DFT results

At the DFT-LDA level, Pb3ZnO4 (No. 107) (remark: doubtful) shows a hole conductivity effective mass (directional harmonic mean) of 1.127 m0.

At the PBE+D3 level, Mg4CBr4 (No. 139) (1.5 GPa) (remark: doubtful) shows a hole conductivity effective mass (directional harmonic mean) of 0.425 m0.

According to DFT (PBEsol), SnTiBa2O6 (No. 123) (+3% (001) biaxial strain) has a hole conductivity effective mass (directional harmonic mean) of 1.078 m0 and a mean biaxial stress (tension positive) of 8.339 GPa.

At the vdW-DF-C09 level, a sheet of In2SbBr (on the lattice of In2SbCl) (remark: doubtful) shows a hole conductivity effective mass (directional harmonic mean) of 0.652 m0.

At the DFT (PBE) level, Ga2InScO6 (No. 146) shows a hole conductivity effective mass (directional harmonic mean) of 2.109 m0.

According to mBJ, PbPTe3 (No. 14) has a hole conductivity effective mass (directional harmonic mean) of 0.443 m0.

At the DFT-LDA level, BiCaLi (No. 216) shows a hole conductivity effective mass (directional harmonic mean) of 1.190 m0, a modulus of rigidity (Hill average) of 14.37 GPa, a VRH-averaged elastic modulus E of 37.44 GPa, an elastic stiffness c11 of 53.82 GPa and an elastic stiffness c12 of 20.56 GPa.

According to DFT-LDA, GaAlIn2SSe3 (No. 156) (+1.6% [1-100] uniaxial strain, lateral dimensions fixed) has a hole conductivity effective mass (directional harmonic mean) of 0.171 m0.

According to DFT (PBEsol), Ti3SrBa2O9 (No. 123) (uniaxial [100] strain of -4.5%) has a hole conductivity effective mass (directional harmonic mean) of 1.153 m0, a strain energy E_s of 25.25 meV atom⁻¹ and a uniaxial stress (+ tensile, − compressive) of -15.23 GPa.

According to LAK, sodium bismuthate (NaBiO3) (No. 12) (remark: doubtful) has a hole conductivity effective mass (directional harmonic mean) of 4.276 m0.

According to LAK, GeSi9 (No. 8) (uniaxial [010] strain of -2%) has a hole conductivity effective mass (directional harmonic mean) of 0.227 m0.

At the DFT-LDA level, SnSi2O6 (No. 21) (2 GPa) (remark: doubtful) shows a hole conductivity effective mass (directional harmonic mean) of 1.775 m0.

At the PBE+D3(BJ) level, Be4I5Br3 (No. 1) (0.5 GPa) (remark: doubtful) shows a hole conductivity effective mass (directional harmonic mean) of 2.311 m0.

According to DFT-LDA, Al3GaSc2N6 (No. 8) (uniaxial [001] strain of -1%) (remark: doubtful) has a hole conductivity effective mass (directional harmonic mean) of 2.626 m0.

At the DFT-LDA level, spinel cadmium chromium selenide (No. 227) (remark: doubtful: the gap is so narrow that the bands may be inverted) shows a hole conductivity effective mass (directional harmonic mean) of 1.845 m0.

According to DFT (PBEsol), WMoO6 (P4cc) (remark: doubtful) has a hole conductivity effective mass (directional harmonic mean) of 1.817 m0.

At the revPBE+D3(BJ) level, Al4GaInN6 (No. 156) (10 GPa) shows a hole conductivity effective mass (directional harmonic mean) of 0.806 m0.

At the DFT (PBEsol) level, a 2D sheet of Ga2In2SSe3 (in-plane strain: +0.75%, biaxial) (remark: doubtful) shows a hole conductivity effective mass (directional harmonic mean) of 2.925 m0.

At the DFT (PBE) level, SnGe2N4 (No. 74) (-1% (001) biaxial strain) shows a hole conductivity effective mass (directional harmonic mean) of 0.722 m0.

At the r2SCAN meta-GGA level, Ca4IBr7 (No. 8) shows a hole conductivity effective mass (directional harmonic mean) of 1.687 m0.

According to GLLB-SC, Cd3ZnSe4 (P3m1) (+3% shear strain between [11-20] and [1-100]) has a hole conductivity effective mass (directional harmonic mean) of 0.293 m0.

At the DFT (PBE) level, SnMnCs2Te4 (No. 70) (+3.6% [010] uniaxial strain, lateral dimensions fixed) shows a hole conductivity effective mass (directional harmonic mean) of 0.412 m0, a highest spin moment of any atom of 4.194 μB, a strain energy E_s of 1.834 meV atom⁻¹ and a uniaxial stress (+ tensile, − compressive) of 0.386 GPa.

At the PBE+D3(BJ) level, Al4GaP5 (No. 44) (uniaxial [010] strain of -1%) shows a hole conductivity effective mass (directional harmonic mean) of 0.326 m0.

According to DFT-LDA, PbSrRb2Br6 (No. 14) (uniaxial [100] strain of -2.4%) has a hole conductivity effective mass (directional harmonic mean) of 0.502 m0.